| compound | system | method | remark | nuclear quadrupole coupling constant C_Q of ⁷¹Ga [MHz] | EFG asymmetry parameter η |
|---|---|---|---|---|---|
| a-InGaZnO4 at a low density of 5.24 g/cm³ | Ga atom (with a share of the trapped electrons; neighbours O at 1.90, 1.91 and 1.96 Å; nearest metal Zn at 2.47 Å; 1.47 Å from the defect) at an O vacancy holding one H (charge -1; as H on metal; the missing O was bonded to 1 In, 1 Ga and 1 Zn; nearest metals Ga at 1.5 Å, Zn at 1.7 Å, In at 2.3 Å, Zn at 3.0 Å and Zn at 3.3 Å) | LAK on r²SCAN geometries | such values missed their lab check; a learned potential made the glass; it may ionize in a larger cell; metals trap two of the electrons, and in HSE06 such forms are almost never as stable as charge +1; the sign means little, as η is near 1 | 26.9 | 1 |